Calculated properties

We ran DFT-r2SCAN on a Zn atom (bonded to 4 O; 3.56 Å from the defect) at an O vacancy holding two H (charge +2; as one H on metal and a hydroxyl; the missing O was bonded to 1 In and 3 Zn; nearest metals In at 1.9 Å, Zn at 2.2 Å, Zn at 2.2 Å, Zn at 2.3 Å and In at 3.3 Å) in In-Zn-O in the amorphous phase (In:Zn at. ratio 1:3) (remark: such values missed their lab check; a learned potential made the glass) and found that its zinc-67 quadrupolar coupling C_Q is 12.8 MHz and its ηQ is 0.53.

We ran HSE06 on r2SCAN geometries on a Zn atom (bonded to 4 O; 2.67 Å from the defect) at interstitial H (charge -1; as a hydroxyl; nearest metals Zn at 2.2 Å, Zn at 2.4 Å, Ga at 2.4 Å, Zn at 2.7 Å and Zn at 2.8 Å) in amorphous In-Ga-Zn-O (In:Ga:Zn = 1:3:6) (remark: such values missed their lab check; a learned potential made the glass; metals trap two of the electrons, and in HSE06 such forms are almost never as stable as charge +1; includes a lasting rearrangement of the glass) and found that its zinc-67 quadrupolar coupling C_Q is -16.7 MHz.

When a Zn atom (bonded to 4 O; to 5 O without the defect; 2.08 Å from the defect) at an O vacancy (charge +2; the missing O was bonded to 2 In and 2 Zn; nearest metals Zn at 2.1 Å, Zn at 2.2 Å, In at 2.3 Å, In at 2.8 Å and In at 3.3 Å) in amorphous In-Zn oxide (In:Zn = 1:1) is calculated with HSE06 on r2SCAN geometries (remark: such values missed their lab check; a learned potential made the glass), the zinc-67 quadrupolar coupling C_Q is 10.8 MHz.

We ran DFT-r2SCAN on a Zn atom (bonded to 4 O at 1.91 to 2.08 Å) in Ga-Zn-O in the amorphous phase (Ga:Zn at. ratio 1:5) (quenched structure 7, no defects) (remark: such values missed their lab check; a learned potential made the glass) and found that its zinc-67 quadrupolar coupling C_Q is -24.4 MHz and its ηQ is 0.50.

We ran LAK on r2SCAN geometries on a Zn atom (bonded to 3 O; 3.90 Å from the defect) at interstitial H (charge +1; as a hydroxyl; nearest metals Zn at 2.2 Å, Zn at 2.4 Å, Zn at 2.4 Å, Zn at 2.7 Å and In at 2.7 Å) in In-Zn-O in the amorphous phase (In:Zn at. ratio 1:5) (remark: such values missed their lab check; a learned potential made the glass; includes a lasting rearrangement of the glass) and found that its zinc-67 quadrupolar coupling C_Q is 52.6 MHz.

When a Zn atom (bonded to 4 O; 3.84 Å from the defect) at interstitial H (charge -1; as H on metal; nearest metals Zn at 1.7 Å, Ga at 1.8 Å, In at 2.6 Å, Ga at 3.0 Å and Zn at 3.0 Å) in amorphous In-Ga-Zn-O (In:Ga:Zn = 2:1:3) is calculated with LAK on r2SCAN geometries (remark: such values missed their lab check; a learned potential made the glass; usually not the lowest form at this charge), the zinc-67 quadrupolar coupling C_Q is 14.3 MHz.

We ran HSE06 on r2SCAN geometries on a Zn atom (bonded to 3 O and 1 H; to 4 O without the defect; 1.80 Å from the defect) at an O vacancy holding one H (charge -1; as H on metal; the missing O was bonded to 1 Ga and 3 Zn; nearest metals Zn at 1.6 Å, Zn at 1.8 Å, Ga at 1.9 Å, Zn at 2.0 Å and In at 3.4 Å) in am-InGaZnO4 (remark: such values missed their lab check; a learned potential made the glass; metals trap two of the electrons, and in HSE06 such forms are almost never as stable as charge +1; the sign means little, as η is near 1) and found that its zinc-67 quadrupolar coupling C_Q is -20.9 MHz.

We ran DFT-r2SCAN on a Zn atom (neighbours O at 1.95, 1.97 and 1.98 Å; H at 1.65 Å; nearest metal In at 2.87 Å; 1.64 Å from the defect) at interstitial H (charge -1; as H on metal; nearest metals Zn at 1.6 Å, In at 2.2 Å, Zn at 2.4 Å, Zn at 3.1 Å and In at 3.3 Å) in amorphous In-Zn oxide (In:Zn = 1:2) (remark: such values missed their lab check; a learned potential made the glass; usually not the lowest form at this charge) and found that its zinc-67 quadrupolar coupling C_Q is -12.4 MHz and its ηQ is 0.64.

We ran DFT-r2SCAN on a Zn atom (bonded to 4 O; 3.71 Å from the defect) at an O vacancy (charge 0; the missing O was bonded to 4 In; nearest metals In at 1.7 Å, In at 2.0 Å, In at 2.5 Å, In at 2.9 Å and Zn at 3.7 Å) in amorphous In-Ga-Zn oxide (In:Ga:Zn = 10:1:1) (remark: such values missed their lab check; a learned potential made the glass; the sign means little, as η is near 1) and found that its zinc-67 quadrupolar coupling C_Q is -16.3 MHz and its ηQ is 0.98.

We ran HSE06 on r2SCAN geometries on a Zn atom (bonded to 4 O at 1.89 to 2.09 Å) in amorphous In-Ga-Zn oxide (In:Ga:Zn = 1:4:1) (defect-free, quenched sample 8) (remark: such values missed their lab check; a learned potential made the glass) and found that its zinc-67 quadrupolar coupling C_Q is 24.5 MHz.

When a Zn atom (with a share of the trapped electrons; neighbours O at 1.90, 1.96 and 2.08 Å; nearest metal Zn at 2.62 Å; 3.04 Å from the defect) at interstitial H (charge -1; as a hydroxyl; nearest metals Ga at 2.3 Å, In at 2.8 Å, In at 2.8 Å, In at 2.9 Å and Ga at 2.9 Å) in amorphous In-Ga-Zn-O (In:Ga:Zn = 2:3:1) is calculated with LAK on r2SCAN geometries (remark: such values missed their lab check; a learned potential made the glass; metals trap two of the electrons, and in HSE06 such forms are almost never as stable as charge +1; includes a lasting rearrangement of the glass), the zinc-67 quadrupolar coupling C_Q is -16.3 MHz and the ηQ is 0.81.

When a Zn atom (bonded to 4 O; 2.93 Å from the defect) at an O vacancy (charge +2; the missing O was bonded to 2 In and 2 Zn; nearest metals In at 2.0 Å, In at 2.2 Å, Zn at 2.6 Å, Zn at 2.9 Å and Zn at 3.1 Å) in amorphous In-Ga-Zn-O (In:Ga:Zn = 3:1:1) is calculated with LAK on r2SCAN geometries (remark: such values missed their lab check; a learned potential made the glass; includes a lasting rearrangement of the glass), the zinc-67 quadrupolar coupling C_Q is -29.7 MHz.